Q: What does r2SCAN give for ZnSc4HfAs6O24 (Imm2)?
A: The net magnetic moment is 0.00 μB per atom.

Task: estimate the r2SCAN+U+rVV10 result for Cs2W2O7 (cesium ditungstate) (P-1).
Answer: net magnetic moment 0.00 μB per atom

Task: estimate the r2SCAN result for VW4 (I4/m).
Answer: net magnetic moment 0.00 μB per atom

Task: estimate the r2SCAN result for Au9Ag4 (Fm-3m).
Answer: net magnetic moment 0.00 μB per atom

Q: What does r2SCAN+rVV10 give for Tl2Nb5Te2 (I4/mmm)?
A: The net magnetic moment is 0.00 μB per atom.

Task: estimate the r2SCAN+U result for (VO)2P2O7 (divanadyl pyrophosphate) (Pbcn).
Answer: net magnetic moment 0.00 μB per atom

Task: estimate the r2SCAN result for NbPS (Immm).
Answer: net magnetic moment 0.00 μB per atom

Task: estimate the r2SCAN result for Sn8Co8MoNb7 (F-43m).
Answer: net magnetic moment 0.00 μB per atom

Task: estimate the r2SCAN result for Ga3Pt3Ge4 (Im-3m).
Answer: net magnetic moment 0.00 μB per atom

Q: What does r2SCAN+rVV10 give for Sc2Te3 (scandium sesquitelluride) (Immm)?
A: The net magnetic moment is 0.00 μB per atom.

Task: estimate the r2SCAN+rVV10 result for ordered RhIn0.5Ga0.5 (Fm-3m).
Answer: net magnetic moment 0.00 μB per atom

Q: What does r2SCAN give for Sc2GeSe (P4/nmm)?
A: The net magnetic moment is 0.00 μB per atom.